{"formula": "CaAl2Si2-type BaCd2As2", "sg": "P-3m1", "xc": "HSE06+SOC", "intrinsic σ/τ along the a axis at 600 K [×10¹⁸ per Ω m s]": 0.00073, "intrinsic σ/τ along the a axis at 900 K [×10¹⁸ per Ω m s]": 0.028, "intrinsic c-axis conductivity normalised by the relaxation time τ at 600 K [×10¹⁸ per Ω m s]": 0.00018, "intrinsic c-axis conductivity normalised by the relaxation time τ at 900 K [×10¹⁸ per Ω m s]": 0.0070}
{"formula": "Fe2Ni8Sn", "sg": "C2/m", "xc": "r²SCAN+SOC", "orbital moment μ_L of Fe for b-axis magnetisation [μB]": 0.053, "m_L(Fe) with the spin axis along [−0.35 0 1] [μB]": 0.054}
{"formula": "Co2RhPt", "sg": "P4/mmm", "xc": "DFT (r2SCAN)", "elastic modulus c11 [GPa]": 316}
{"formula": "monolayer MoSSe (S side down) contacted by W(111)", "xc": "r²SCAN+rVV10", "remark": "the sheet didn't stay whole", "vacuum level with the sheet relative to that without it [eV]": 0.007}